According to rev-vdW-DF2, the band of the O-H stretch of hydrogen-bonded OH bonded to Si (one mode per cell) at the reacting site after the step Hf-O-H* + HfCl4 → Hf-O-HfCl3* + HCl (earlier: HfCl4 binds at O-H and loses Cl as HCl, then H2O replaces the grafted group's Cl with OH, releasing HCl (three times)) on α-cristobalite SiO$_2$(101) with a single-silanol density of 4.9 nm⁻² (1.6 nm² per periodic cell) (remark: such values missed their lab check in r2SCAN+rVV10; the product may have lower forms) has an ω$_{harm}$ of 3401 cm⁻¹.
At the HSE06 at r²SCAN's lattice level, C on Si's site next to interstitial Cl in diamond cubic Si in Fd-3m (charge -1, Cs but nearly C3v symmetry, local vibrational mode: the 2nd highest of 3) shows a harmonic vibrational frequency (64-site supercell, single k-point) of 712 cm⁻¹.